At the r²SCAN level, YTiNbO6 (P21/c) shows a magnetic moment of 0.00 μB/atom.